Calculated properties

Formula; System; Method; Remark; Result
thermal ALD of MoSi2 on Mo/Si-terminated tetragonal MoSi2(110) from MoF6, then SiH3N(CH3)2; doses: 10 Pa for 2 s then 100 Pa for 10 s, with 5 s purges; a mean-field microkinetic model on RPBE//rev-vdW-DF2 (worse than guessing on published processes); "this model missed its lab check; some by-products' volatility is assumed; saturation is unsure, as dense layers rebuild the surface; self-limited growth, with solid C favoured; the amount may depend on the film's assumed reach"; "net Mo GPC at 200 °C 3.6 atoms/nm²; net Si GPC at 200 °C 7.3 atoms/nm²; net Mo GPC at 300 °C 4.2 atoms/nm²; net Si GPC at 300 °C 8.3 atoms/nm²; net Mo GPC at 400 °C 5.9 atoms/nm²; net Si GPC at 400 °C 12 atoms/nm²"
Mo thermal ALD on Mo(111) with Mo(CO)6 as the precursor and NH3 as the co-reactant; doses: 10 Pa for 2 s then 100 Pa for 10 s, with 5 s purges; a mean-field microkinetic model on rev-vdW-DF2 (worse than guessing on published processes); "this model missed its lab check; the model has no sink for the precursor's carbon, so any that stays limits growth; saturation is unsure, as dense layers rebuild the surface; unlimited, CVD-like growth from an endless supply of gas, with solid C favoured; the precursor alone deposits more if its residues can form a compound; not yet steady"; net Mo GPC at 200 °C 52 atoms/nm²
thermal ALD of Mo5Si3 from the heteroleptic molybdenum precursor Mo((CH3)3CN)2(N(CH3)2)2 and the co-reactant SiH4 on Si-terminated Mo5Si3(110); doses: 10 Pa for 2 s then 100 Pa for 10 s, with 5 s purges; a mean-field microkinetic model on optB88-vdW//rev-vdW-DF2 (worse than guessing on published processes); "this model missed its lab check; growth from the precursor alone may be false; the model has no sink for the precursor's carbon, so any that stays limits growth; saturation is unsure, as dense layers rebuild the surface; no growth of Mo5Si3, with solid Si3N4 favoured; that may be false, as this functional puts deposition too far uphill"; "net Mo GPC at 400 °C 0.00 atoms/nm²; net Si GPC at 400 °C 0.00 atoms/nm²"